* monoclinic hafnium oxide (No. 14), Li_Hf, total spin moment of 0 μB in the -1 charge state and 1 μB in the -2 charge state, with a metastable structure in the -2 charge state: r²SCAN (remark: one charge is never the lowest (negative U); this method missed its lab check) (1−/2−) thermodynamic transition level above the valence band edge 1.04 eV, (1−/2−) thermodynamic transition level below the conduction band edge 3.54 eV